Crystal, System, Functional, Remark, Result
amorphous In-Zn-O with In:Zn = 5:1, "O atom (bonded to 4 In; 3.10 Å from the defect) at an O vacancy holding two H (charge +2; as one H on metal and a hydroxyl; the missing O was bonded to 4 In and 1 Zn; nearest metals Zn at 2.0 Å, In at 2.3 Å, In at 2.6 Å, In at 2.7 Å and In at 2.8 Å)", HSE06 on r2SCAN geometries, such values missed their lab check; a learned potential made the glass, quadrupole coupling C_Q of ¹⁷O -4.55 MHz
aqueous equilibrium [MoO2(OH)2(H2O)] + Cl⁻ + H⁺ ⇌ [MoO2Cl(OH)(H2O)2], -, LC-ωPBE-D3(BJ)/SMD//B3LYP-D4 with no outer waters and a literature proton hydration energy, "not checked against measurements, and ωB97M-V/SMD's mean absolute error on binding constants is 8.1 log units", log10 of the equilibrium constant at 25 °C 5.6
isolated neutral Ca–Sr atom pair, "zero of energy at infinitely separated atoms, lowest electronic state obtained", scalar-relativistic r2SCAN, not checked against measurements, interaction energy (0.25 Å apart) 8216.8 eV; interaction energy (0.3 Å apart) 5394.9 eV; interaction energy (0.35 Å apart) 3760.4 eV; interaction energy (0.4 Å apart) 2635.8 eV; interaction energy (0.45 Å apart) 1865.4 eV; interaction energy (0.5 Å apart) 1363.1 eV
"wz-ZnO:Li,Al with 16.7% Li and 16.7% Al as percentages of all cation sites", "cell and ions relaxed to zero stress, single Zn32Li8Al8O48 SQS cell", LDA, not checked against measurements, static permittivity perpendicular to c (at fixed strain) 8.75; static permittivity along c (at fixed strain) 9.45
"Si(111), with one H on each top Si atom", "etch step (*Si)3Si• + CH2F2(g) → (*Si)3SiF + CH2F(g) (the dangling bond taking F from CH2F2), 1.15 nm² cell", transition-state theory on r2SCAN+rVV10, this method missed its lab check on barriers; semilocal DFT tends to lower or remove radicals' barriers, "log10 of the rate of crossing the barrier in s⁻¹ (from the gas at 1 Torr, per free site, 25 °C) -10.2; log10 of the rate of crossing the barrier in s⁻¹ (from the gas at 1 Torr, per free site, 250 °C) -4.3; log10 of the rate of crossing the barrier in s⁻¹ (from the gas at 1 Torr, per free site, 600 °C) -1.0; log10 of the rate constant of crossing the barrier in s⁻¹ (from the adsorbed state, 25 °C) -2.7; log10 of the rate constant of crossing the barrier in s⁻¹ (from the adsorbed state, 250 °C) 3.9"
polar orthorhombic (Pca21) ZrO2 with Mg on 3.12% of the cation sites and Nb on 6.25% of the cation sites, "stress-free, one quasi-random Zr29Nb2MgO64 cell, single domain, axis 1 the long one and 3 along the polarization as counted from fluorite", r2SCAN+rVV10, -, clamped-ion piezoelectric constant e33 0.65 C/m²; internal-strain part of the piezoelectric constant e33 -2.36 C/m²; clamped-ion elastic constant C33 424 GPa
lanthanum replacing hafnium paired with a vacancy of oxygen at the 180-degree domain wall on (100) in polar orthorhombic (Pca21) Hf0.5Zr0.5O2, "reversal of the tetragonal pattern without a polar-layer shift, cations ordered on alternate planes normal to c, one defect of charge +1 per 51 Å² of wall, at (0, 0, 0) and (-0.25, -0.25, 0.25) of the nonpolar prototype cell, O site in 3-fold coordination", r2SCAN on r2SCAN+rVV10 geometries, "not checked against measurements; a lower state, in which the wall leaves or distant rows reverse, isn't counted; the wall slides freely from some places; the wall is held partway through a step, so it depends on the defects' spacing; uncorrected for its images' field, which can attract the wall", binding energy to the wall (positive if they attract) 1.080 eV
"wz-AlN:Ca,Ta with 4.17% Ca and 2.08% Ta as percentages of all cation sites", "cell and ions relaxed to zero stress, single Al45Ca2TaN48 SQS cell", r2SCAN+rVV10, this method missed its lab check, electromechanical coupling kt² 8.0 %
OH-terminated a-WO3 (4.1 OH/nm²) as a model for tungsten native oxide, "tricarbonyl(trimethylenemethane)ruthenium adsorbed on a full inhibitor layer of butylphosphonic acid (bound by BuPO3H2 + OH* → PC4H10O3* + H2O; 1.4 per nm²), less one molecule per cell,, lateral cell area: 1.46 nm²", r2SCAN+rVV10, one patch of a glass that a learned potential made, shortest distance from the molecule's H to the surface's W 3.02 Å; height of the precursor's Ru above the undisturbed layer's top heavy atom -0.3 Å; net Bader charge of the adsorbed molecule 0.01 e
a-In–Ga–Zn–O with cation ratio In:Ga:Zn = 4:2:3, "In atom (neighbours O at 2.12, 2.14, 2.21, 2.28 and 2.37 Å; H at 1.82 Å; nearest metal Zn at 3.06 Å; 1.82 Å from the defect) at interstitial H (charge -1; as H on metal; nearest metals In at 1.8 Å, In at 2.0 Å, Ga at 2.1 Å, In at 2.6 Å and In at 3.5 Å)", LAK ΔSCF on r2SCAN geometries, "not checked against measurements; a learned potential made the glass; usually not the lowest form at this charge; without the cell's charged background, about 0.2 eV higher per unit of positive charge", core-level In 3d binding-energy shift (relative to its element's mean in the defect-free film) -0.24 eV
O-doped wurtzite AlN with O on 6.25% of anion sites and charge-compensating vacancies on 2.08% of cation sites, "(0001) film under +1% biaxial epitaxial strain, Al47N45O3 cell", r2SCAN+rVV10, -, volume per cation site 20.99 Å³; c/a ratio 1.573; mean internal parameter u 0.3854; mean in-plane stress (positive if tensile) 4.4 GPa
unsupported 5-cation-layer (111) slab cleaved from ferroelectric o-Hf0.5Zr0.5O2 (Pca21), "polar axis along c, alternating Hf and Zr planes, 3 H2O adsorbed per 45 Å² surface cell on each side", r2SCAN+rVV10, not checked against measurements; sensitive to the arrangement of H; the k-mesh can miss a band edge, "electron affinity (from the bulk band edge, polarization's positive face) 1.12 eV; electron affinity (from the bulk band edge, polarization's negative face) 2.92 eV"